Al$_{2}$GeO$_{5}$ (space group Pnnm) | r²SCAN | highest mode slope 5.5 cm-1/GPa | highest mode Gruneisen parameter 0.81 | least Gruneisen parameter of modes from 50 cm-1 -3.8 | bulk modulus 149 GPa
Heusler Co2MnSi (space group Fm-3m) | r²SCAN | vibrational free energy (50 K) 49 meV/atom | vibrational free energy (100 K) 47 meV/atom | vibrational free energy (200 K) 38 meV/atom | vibrational free energy (298 K) 20 meV/atom | vibrational free energy (600 K) -77 meV/atom | vibrational free energy (1000 K) -263 meV/atom
monoclinic La$_{2}$NiMnO$_{6}$, T/K = 600 | r2SCAN+U | frequency below which heat is carried (50%) 63 cm-1 | frequency below which heat is carried (90%) 271 cm-1
Ba3(BO3)2 (space group R-3c) | r²SCAN | calculated least direct gap 4.98 eV
ordered Ba$_{0.5}$Ca$_{0.5}$As (space group P$\bar{6}$m2) | HSE06 + SOC | undoped Seebeck coefficient (300 K) -409 μV/K | undoped Seebeck coefficient (600 K) -249 μV/K | undoped Seebeck coefficient (900 K) -200 μV/K
BaPtRuO$_{6}$ (space group P312) | r²SCAN | energy of formation -1.40 eV per atom
PbSb2O6-type CaSb$_{2}$O$_{6}$, T/K = 600 | r²SCAN | frequency below which heat is carried in 100 nm grains (50%) 99 cm-1 | frequency below which heat is carried in 100 nm grains (90%) 302 cm-1
Cs$_{2}$NaMnF$_{6}$ (space group C2/m), T/K = 300 | r2SCAN+U | cubic forces at classical thermal displacements percent of harmonic 24 | four phonon percent of heat carrying phonons scattering 12 | tunnelling percent of conductivity 23